DFT results

| formula | symmetry | case | method | electronic density of states near the Fermi level (within about 0.4 eV) [states/eV per atom] |
|---|---|---|---|---|
| IrWO4 | #109 | -1.6% uniaxial deformation along [100] | vdW-DF-cx | 0.434 |
| Nb4IrRhAl6 | P-3m1 | - | vdW-DF-cx | 0.560 |